Computed values

Compound & Case & Theory & Remark & Result \\
\hline
wz-CoO(0001) with 5.7 bridging OH nm⁻², as a model of the native oxide on cobalt & reaction O-H* + Hf(NMe2)4 → O-Hf(NMe2)3* + HNMe2 (Hf(NMe2)4 = tetrakis(dimethylamido)hafnium) at a full inhibitor layer of (dimethylamino)trimethylsilane (bound by SiMe3(NMe2) + H* → SiC3H9* + C2H7N; 2.8 per nm²), less one molecule per cell,, lateral cell area: 1.40 nm² & r2SCAN+rVV10 & not checked against measurements & ΔETS (vs. separated reactants) -0.65 eV; surface reaction barrier starting from the adsorbed state 0.13 eV; ΔEr for forming the adsorbed products from the non-interacting reactants -1.44 eV; reaction energy from the separated reactants to the separated products -1.29 eV \\
bare (100) face of TiC & reaction [C4H9S]* + Ru(tmm)(CO)3 → [C4H9S]Ru(tmm)(CO)2* + CO (Ru(tmm)(CO)3 = tricarbonyl(trimethylenemethane)ruthenium) at a full inhibitor layer of butanethiol (bound by BuSH → C4H9S* + H*; 2.5 per nm²), less one molecule per cell,, lateral cell area: 1.21 nm² & optB88-vdW//r2SCAN+rVV10 & not checked against measurements & ΔETS (vs. separated reactants) 0.13 eV; surface reaction barrier starting from the adsorbed state 1.63 eV; ΔEr for forming the adsorbed products from the non-interacting reactants -0.22 eV; reaction energy from the separated reactants to the separated products 0.52 eV \\
bare (100) face of TiN & reaction Mo(CO)6 → Mo(CO)5* + CO* at a full inhibitor layer of thiophene (bound by thiophene → C4H3S* + ½ H2; 3.9 per nm²), less one molecule per cell,, lateral cell area: 1.78 nm² & r2SCAN+rVV10 & not checked against measurements; the inhibitors move aside, over an unknown barrier & ΔETS (vs. separated reactants) -0.11 eV; surface reaction barrier starting from the adsorbed state 1.00 eV; transition-state destabilization by the inhibitor (positive if raised), inhibited minus uninhibited surface at their respective best sites 0.98 eV \\
F-terminated amorphous HfO2 (6.7 F nm⁻²) & reaction [C2H6N]* + MoO2Cl2 → Cl* + [C2H6N]MoO2Cl at a full inhibitor layer of (dimethylamino)trimethylsilane (bound by SiMe3(NMe2) + F* → C2H6N* + SiC3H9F; 2.5 per nm²), lateral cell area: 1.19 nm² & rev-vdW-DF2//r2SCAN+rVV10 & not checked against measurements; from a constrained structure, not a true saddle; one patch of a glass that a learned potential made; the slab has a lower form & ΔETS (vs. separated reactants) 0.11 eV; surface reaction barrier starting from the adsorbed state 1.11 eV \\
amorphous SiO2 surface with an OH density of 4.1 nm⁻² & reaction [C6H5O3P]H* + MoO2Cl2 → [C6H5O3P]MoO2Cl* + HCl at a full inhibitor layer of phenylphosphonic acid (bound by PhPO3H2 + OH* → PC6H6O3* + H2O; 3.4 per nm²), lateral cell area: 1.45 nm² & rev-vdW-DF2//r2SCAN+rVV10 & not checked against measurements; one patch of a glass that a learned potential made; the slab has a lower form & ΔETS (vs. separated reactants) 0.18 eV; surface reaction barrier starting from the adsorbed state 1.09 eV; reaction energy from the separated reactants to the separated products -0.20 eV \\
bare (0001) face of ruthenium & reaction HfCl4 → HfCl3* + Cl* at a full inhibitor layer of acetone (bound by acetone → C3H5O* + ½ H2; 4.4 per nm²), lateral cell area: 1.57 nm² & rev-vdW-DF2//r2SCAN+rVV10 & not checked against measurements; from a constrained structure, not a true saddle; the inhibitors move aside, over an unknown barrier; the top may be a constrained point on the way into the layer & ΔETS (vs. separated reactants) -0.47 eV; transition-state destabilization by the inhibitor (positive if raised), inhibited minus uninhibited surface at their respective best sites 1.86 eV \\
bare (111) face of copper & reaction Ru(EtCp)2 → C14H17Ru* + H* (by C-H scission; Ru(EtCp)2 = bis(ethylcyclopentadienyl)ruthenium) at a full inhibitor layer of isopropanol (bound by iPrOH → C3H7O* + ½ H2; 3.4 per nm²), lateral cell area: 1.48 nm² & optB88-vdW//r2SCAN+rVV10 & not checked against measurements; the inhibitors move aside, over an unknown barrier & ΔETS (vs. separated reactants) 1.37 eV; surface reaction barrier starting from the adsorbed state 2.16 eV; transition-state destabilization by the inhibitor (positive if raised), inhibited minus uninhibited surface at their respective best sites 1.19 eV; ΔEr for forming the adsorbed products from the non-interacting reactants 0.73 eV \\
amorphous Al2O3 with 7.2 OH per nm² & reaction O-H* + MoO2Cl2 → O-MoO2Cl* + HCl at a full inhibitor layer of pinacolborane (bound by HBpin + H* → BC6H12O2* + H2; 2.7 per nm²), less one molecule per cell,, 1.11 nm² cell & ωB97M-V//r2SCAN+rVV10 & not checked against measurements; one patch of a glass that a learned potential made; the slab has a lower form & ΔETS (vs. separated reactants) -0.49 eV; surface reaction barrier starting from the adsorbed state 1.09 eV \\
bare (110) face of tungsten & reaction [C6H6N]* + ZrCl4 → Cl* + [C6H6N]ZrCl3* at a full inhibitor layer of aniline (bound by aniline → C6H6N* + ½ H2; 2.7 per nm²), lateral cell area: 1.48 nm² & optB88-vdW//r2SCAN+rVV10 & not checked against measurements; from a constrained structure, not a true saddle & ΔETS (vs. separated reactants) -0.75 eV \\
Si0.5Ge0.5(100) with OH on each dimer's Si and H on its Ge, on alternate sides of the row & reaction Ge-H* + Ru(EtCp)2 → Ge-Ru(EtCp)* + EtCpH (Ru(EtCp)2 = bis(ethylcyclopentadienyl)ruthenium) at a full inhibitor layer of (dimethylamino)trimethylsilane (bound by SiMe3(NMe2) + H* → SiC3H9* + C2H7N; 3.3 per nm²), lateral cell area: 1.22 nm² & rev-vdW-DF2//r2SCAN+rVV10 & not checked against measurements; a structure isn't fully relaxed; from a constrained structure, not a true saddle; one random arrangement of the alloy & ΔETS (vs. separated reactants) 6.02 eV; surface reaction barrier starting from the adsorbed state 6.52 eV; transition-state destabilization by the inhibitor (positive if raised), inhibited minus uninhibited surface at their respective best sites 5.03 eV \\
amorphous MoO3 with 4.1 OH per nm² (a model of molybdenum's native oxide) & reaction O-[C4H12NSi]* + MoO2Cl2 → O-MoOCl2(O[C4H12NSi])* at a full inhibitor layer of bis(dimethylamino)dimethylsilane (bound by SiMe2(NMe2)2 + H* → SiC4H12N* + C2H7N; 2.0 per nm²), 1.46 nm² cell & r2SCAN+rVV10 & not checked against measurements; one patch of a glass that a learned potential made & ΔETS (vs. separated reactants) 0.83 eV; surface reaction barrier starting from the adsorbed state 1.60 eV; ΔEr for forming the adsorbed products from the non-interacting reactants -0.55 eV \\
hydroxylated (0001) surface of hexagonal La2O3 with 10.0 OH groups per nm² & reaction O-H* + MoF6 → O-MoF5* + HF (with that O pulled off the surface in the product's settled form), lateral cell area: 1.20 nm² & optB88-vdW//r2SCAN+rVV10 & r2SCAN+rVV10 missed its lab check on barriers; a higher saddle may lie on the way; an unconfirmed saddle; the slab has a lower form; the surface has many forms, and lower ones may exist & ΔETS (vs. separated reactants) -1.60 eV \\
silicon (100)-(2×1) surface in which every dimer carries one NH2 group and one hydrogen atom (NH2 always on the same side of the row) & reaction [C4H9S]* + Ru(tmm)(CO)3 → [C4H9S]Ru(tmm)(CO)2* + CO (Ru(tmm)(CO)3 = tricarbonyl(trimethylenemethane)ruthenium) at a full inhibitor layer of butanethiol (bound by BuSH + NH2* → C4H9S* + NH3; 3.4 per nm²), lateral cell area: 1.18 nm² & HSE06-D3(BJ)//r2SCAN+rVV10 & not checked against measurements; a spectator ligand has slipped on or left its metal; an unconfirmed saddle & ΔETS (vs. separated reactants) 1.71 eV; surface reaction barrier starting from the adsorbed state 2.19 eV \\
amorphous Si3N4 with 4.3 NH2 and 4.3 NH per nm² & reaction N-H* + Ru(EtCp)2 → N-Ru(EtCp)* + EtCpH (Ru(EtCp)2 = bis(ethylcyclopentadienyl)ruthenium) at a full inhibitor layer of 1,2-ethanedithiol (bound by ethanedithiol + NH2* → C2H5S2* + NH3; 3.4 per nm²), 1.16 nm² cell & ωB97M-V//r2SCAN+rVV10 & not checked against measurements; an unconfirmed saddle; its edge-sharing tetrahedra may be unusually reactive; one patch of a glass that a learned potential made; the reference layer relaxed to a lower form; the slab has a lower form & ΔETS (vs. separated reactants) 3.10 eV; transition-state destabilization by the inhibitor (positive if raised), inhibited minus uninhibited surface at their respective best sites 1.12 eV \\
amorphous-like RuO2 layer on Ru(0001) with 3.8 surface OH per nm² (modelling Ru's native oxide) & reaction Ti(NMe2)4 → Ti(NMe2)3* + NMe2* (Ti(NMe2)4 = tetrakis(dimethylamido)titanium), lateral cell area: 1.57 nm² & optB88-vdW//r2SCAN+rVV10 & r2SCAN+rVV10 missed its lab check on barriers; its electronic state is in doubt; one patch of a glass that a learned potential made; other bonds change too & ΔETS (vs. separated reactants) -1.50 eV \\
hydroxylated wurtzite ZnO(0001), with 5.6 bridging OH per nm² & reaction MoO2Cl2 → MoO2Cl* + Cl* at a full inhibitor layer of aniline (bound by aniline + OH* → C6H6N* + H2O; 4.9 per nm²), less one molecule per cell,, 1.44 nm² cell & HSE06-D3(BJ)//r2SCAN+rVV10 & not checked against measurements; the polar slab has an unscreened field; the top may be a constrained point on the way into the layer; the top of the way in, as none of the reaction's own was located & ΔETS (vs. separated reactants) -0.12 eV; transition-state destabilization by the inhibitor (positive if raised), inhibited minus uninhibited surface at their respective best sites 3.54 eV \\